DFT results

compound	symmetry	system	theory	remark	surface formation energy [J m⁻²]
tetragonal NH4WO3	P-4m2	(210)-oriented surface	r2SCAN	-	0.86
tetragonal thallium monosulfide	I4/mcm	(110)-oriented surface	r2SCAN+rVV10	-	0.31
orthorhombic ordered Mg0.5Zn0.5O	Pmc2_1	(110)-oriented surface	r2SCAN	-	1.30
tetragonal Li2Zn3GeP4	P-42m	(101)-oriented surface	r2SCAN	may be polar	0.70
triclinic V2SiO5	P-1	(001)-oriented surface	r2SCAN	-	1.12
triclinic SiPF7	P1	(100)-oriented surface, another cut	r2SCAN+rVV10	-	0.11
tetragonal Os4AlSi3	P4/mmm	(110)-oriented surface	PBEsol	-	2.29
Rh3InBi2	P6/mmm	(10-12) surface	r2SCAN+rVV10	-	1.15
tetragonal In4Se	I4/m	(210)-oriented surface	r2SCAN+rVV10	-	0.46
tetragonal Y10AuP5S4	P4/mmm	(111)-oriented surface	r2SCAN	-	0.83
Fe2Pd	Immm	(103) surface	r2SCAN	-	1.98
monoclinic CaAlTiN3	Cc	(100)-oriented surface	PBEsol	may be polar	1.66
BiIrSe	P213	(210) surface	r2SCAN	may be polar	1.14
orthorhombic BaNbVO6	Pmc2_1	(012)-oriented surface	r2SCAN+rVV10	-	0.87
trigonal AgTe2	P-3m1	(11-21)-oriented surface	r2SCAN+rVV10	-	0.40
trigonal Be7SnTe8	P3m1	(11-22)-oriented surface	r2SCAN+rVV10	perhaps lowered by a distortion	0.58
cubic Rb2LiAlF6	Fm-3m	(111)-oriented surface	r2SCAN	may be polar	0.83
cubic TaTc	Pm-3m	(221)-oriented surface	r2SCAN	-	3.52
rhombohedral Zr2CoNiGeSb	R3m	(11-20)-oriented surface, no spin	r2SCAN	-	2.05
monoclinic Pd3Se4	C2/m	(103)-oriented surface	LDA	-	0.68
rhombohedral ordered PtSn0.25Ge0.75Te	R3	(10-11)-oriented surface	r2SCAN+rVV10	may be polar	1.07
rhombohedral ordered GeSe0.5S0.5	R3m	(11-20)-oriented surface	r2SCAN	-	0.23
orthorhombic (O2)NbF6	Immm	(101)-oriented surface	r2SCAN+rVV10	perhaps lowered by a distortion	0.08
tetragonal Ru2VSi	P4/mmm	(001)-oriented surface	r2SCAN	-	2.28